Simulation summary

At the r2SCAN level, Cl hopping between interstitial positions in orthorhombic RhSi [Pnma, #62] (Cl substitutional on a Si site by kick-out in the ground state, highest saddle of [010] migration, Cl coordinated by 3 Si + 2 Rh, host Si atoms off their lattice sites) (remark: rough, from a coarse k-mesh) shows a trace of the relaxation volume tensor of 22.9 Å³. At the BEEF-vdW on rev-vdW-DF2 geometries level, an ordered monolayer of the thiol C12H26S (R-SH → RS* + H*, R = dodecyl, H* on a surface anion) on bare α-Al2O3(1-102) (2.74 molecules per nm², 2 per cell) (remark: not checked against measurements) shows a grafting energy per molecule from the vapour onto the ungrafted surface (favourable when negative) of -1.79 eV. At the HSE06 level, Se on Si's site in zinc-blende SiGe [F-43m] (an ordered alloy, charge +1, spin 1/2, about Td symmetry, nucleus: Si with 4 Ge at 2.40 Å, 5.92 Å from the atom with the most spin, mean of 12 alike) (remark: the isotropic part lacks core polarization) shows a ²⁹Si isotropic hyperfine coupling constant of -13.2 MHz and a silicon-29 dipolar hyperfine coupling constant (A∥ − A_iso)/2 of -0.63 MHz. At the HSE06 level, a complex of a substitutional Zr impurity at the Hf site and a substitutional C impurity at the O site in orthorhombic HfO2 [Pca21, #29] (charge -1, spin 1/2, on the O site with 4 Hf at a mean 2.18 Å, about C1 symmetry, nucleus: O with 3 Hf at 2.08 to 2.12 Å, 4.26 Å from the atom with the most spin) (remark: this charge is never the stable one; the electron may be partly the host's own) shows a ¹⁷O principal hyperfine coupling constant (smallest in magnitude) of -7.20 MHz, a ¹⁷O HFC principal value A_ii (second largest in magnitude) of -7.23 MHz, a principal component of A(¹⁷O) with the largest absolute value of -15.6 MHz and a core contribution to the ¹⁷O Fermi contact term of 2.17 MHz. At the r2SCAN level, an O atom (bonded to 2 In and 1 Ga; 3.98 Å from the defect) at interstitial H (charge +1; as a hydroxyl; nearest metals In at 2.5 Å, Zn at 2.5 Å, Zn at 2.5 Å, Ga at 2.8 Å and Zn at 3.1 Å) in amorphous InGaZnO4 (remark: such values missed their lab check; a learned potential made the glass) shows a ¹⁷O quadrupole coupling C_Q (eQV_zz/h) of 4.62 MHz and a quadrupolar asymmetry parameter η_Q of 0.57. According to rev-vdW-DF2, the band of the antisymmetric Mo-C stretch of C bonded to Mo and O (3 modes per cell) at the reacting site after the step Mo(CO)6 → Mo(CO)5* + CO* on bare (111)-oriented Al (1.1 nm² surface cell) (remark: the product may have lower forms) has a mean bond distance of the stretching bonds of 2.055 Å. At the HSE06 level, a substitutional Mo impurity at the Al site in luzonite Ga3AlAs4 [P-43m, #215] (ordered structure, atoms exchanged with the bulk elements) (remark: a hybrid suits this metal reservoir poorly; not checked against measurements) shows a formation energy ΔE_f with the Fermi level at the center of the bandgap of 3.05 eV, a stable charge state q at midgap E_F of 1 e, a charge-state +1 formation energy (E_F at the VB maximum) of 2.21 eV, a charge-state 0 formation energy (E_F at the VB maximum) of 3.10 eV and a charge-state -1 formation energy (E_F at the VB maximum) of 4.45 eV. At the r²SCAN-D4/SMD//B3LYP-D4 level, the aqueous cleavage of the Ge-Ge bond of Ge(GeH3)(OH)2-GeH3 (a cluster model of germanium) by HF2⁻ (4 further explicit waters, etchant at 1 mol/L, an alternative to the lowest path found, direct path with no adduct) (remark: this method missed its lab check; ωB97M-V's barriers for Ge and SiGe are far above those from measured etch rates) shows a Δ‡G at 25 °C (greatest increase from the reactants or any preceding local minimum) of 107.2 kJ/mol.